- CrPt$_{3}$ (I4/mmm), neutral oxygen interstitial defect (O$_\text{i}$), supercell of 32 atoms: DFT (r2SCAN) electronic DOS in a window of about ±0.4 eV centered on the Fermi energy 0.916 states/eV per atom, near-E$_{F}$ spin polarization 0.89 %, total spin magnetic moment of the cell 0.604 μ_B, largest local magnetic moment (spin contribution) 3.025 μ_B
- LaGa3 (P63/mmc), neutral La vacancy, 24-atom cell: DFT (r2SCAN) electronic DOS in a window of about ±0.4 eV centered on the Fermi energy 0.395 states/eV per atom
- Mn$_{7}$Fe$_{9}$ (Pm$\bar{3}$m): TASK electronic DOS in a window of about ±0.4 eV centered on the Fermi energy 1.160 states/eV per atom, near-E$_{F}$ spin polarization -34.73 %, largest local magnetic moment (spin contribution) 3.296 μ_B
- Ca$_{2}$Cu$_{3}$Ge (P6$_{3}$/mmc), neutral copper-site vacancy (V$_\text{Cu}$), supercell of 36 atoms: DFT-LDA electronic DOS in a window of about ±0.4 eV centered on the Fermi energy 0.395 states/eV per atom
- Y$_{8}$GeAs$_{4}$S$_{3}$ (R$\bar{3}$m), neutral yttrium-site vacancy (V$_\text{Y}$) (next to 3 As, 1 Ge and 2 S), supercell of 32 atoms: hybrid DFT (HSE06) electronic DOS in a window of about ±0.4 eV centered on the Fermi energy 0.165 states/eV per atom
- Y$_{2}$Ni$_{4}$ZnAs$_{3}$ (P$\bar{4}$m2), neutral nickel interstitial (Ni$_\text{i}$), supercell of 30 atoms: DFT-LDA electronic DOS in a window of about ±0.4 eV centered on the Fermi energy 0.531 states/eV per atom
- Co2Ni2Si3Ge5 (Cm): DFT (r2SCAN) electronic DOS in a window of about ±0.4 eV centered on the Fermi energy 0.263 states/eV per atom
- La2Cu3Ga (Fmmm), neutral La-on-Ga antisite, 36-atom cell: r²SCAN+SOC electronic DOS in a window of about ±0.4 eV centered on the Fermi energy 0.800 states/eV per atom
- Zr$_{4}$GeSi (P4/mcc), neutral hydrogen interstitial defect (H$_\text{i}$), supercell of 24 atoms: DFT (r2SCAN) electronic DOS in a window of about ±0.4 eV centered on the Fermi energy 0.455 states/eV per atom
- AuCu$_{7}$Sn$_{8}$ (P2/m), neutral hydrogen interstitial defect (H$_\text{i}$), supercell of 32 atoms: DFT (PBEsol) electronic DOS in a window of about ±0.4 eV centered on the Fermi energy 0.326 states/eV per atom
- full-Heusler MnFe$_{2}$Si, platinum dopant on an iron site (Pt$_\text{Fe}$), substituted fraction x = 1/16: DFT (r2SCAN) (remark: doubtful) electronic DOS in a window of about ±0.4 eV centered on the Fermi energy 0.714 states/eV per atom, near-E$_{F}$ spin polarization 85.11 %, total spin magnetic moment of the cell 26.01 μ_B, largest local magnetic moment (spin contribution) 2.897 μ_B
- TaNb$_{5}$C$_{3}$ (R3), neutral niobium-site vacancy (V$_\text{Nb}$) (site 3 of 3), supercell of 36 atoms: DFT (PBEsol) electronic DOS in a window of about ±0.4 eV centered on the Fermi energy 0.562 states/eV per atom